Simulation summary

VSi2 in P6222, Br migration by the interstitial mechanism, at rest Br takes a site of Si and pushes that atom out; r2SCAN+rVV10 on rescaled r2SCAN geometries (remark: not checked against measurements; the lowest interstitial has a host atom off its site, which may take a high barrier to reach; in the undisturbed crystal it would dissolve less, bind to vacancies much more strongly and perhaps move faster; the small cell strains the saddle, raising its energy); migration barrier for diffusion in three dimensions (without zero-point energy) 1.87 eV; migration barrier for diffusion in three dimensions (with zero-point energy from r2SCAN) 1.87 eV